- CaTe2F10 (space group C2/c), holes: r2SCAN with spin–orbit coupling (remark: The holes are so heavy that they may hop rather than move in bands, which the calculation assumes) thermoelectric power (TEP) at 600 K with doping of 1e+18 per cubic centimetre 801 μV K⁻¹, thermoelectric power (TEP) at 600 K with doping of 1e+19 per cubic centimetre 602 μV K⁻¹, thermoelectric power (TEP) at 600 K with doping of 1e+20 per cubic centimetre 405 μV K⁻¹, thermoelectric power (TEP) at 600 K with doping of 1e+21 per cubic centimetre 216 μV K⁻¹
- Dy₂S₃ (space group Pnma): r2SCAN phonon cut-off frequency ν_max 345 cm^-1, mean phonon frequency 189 cm^-1, Debye temperature ΘD based on the mean phonon frequency ⟨ω⟩ 362 K, largest gap in the phonon spectrum 9 cm^-1, E_ZPE 35.1 meV per atom, mass-specific isochoric heat capacity at 298 K 0.273 J/(g K) [observed: Debye temperature 370 K (α)]